Tl2UTcO6 (Fm-3m); r2SCAN; volume per atom: 14.2 Å³ per atom